r2SCAN on HSE06 geometries gives Cu on Zn's site next to a vacancy of Zn in wurtzite ZnO in P63mc (charge -1, spin 1, about Cs symmetry, nucleus: Zn with 4 O at 1.94 to 1.99 Å, 3.21 Å from the atom with the most spin, mean of 2 alike) an eQV_zz/h (⁶⁷Zn) of 7.68 MHz and a site spin magnetisation (Voronoi-cell integration) of 0.011 electrons.